Calculations on the (100) surface plane of C2 Mo1 U1 (Pnma, orthorhombic) (UMo termination above C) with r2SCAN yield an outward displacement of the outermost U atoms relative to the slab centre of -0.08 angstrom and an outward displacement of the outermost Mo atoms relative to the slab centre of -0.20 angstrom.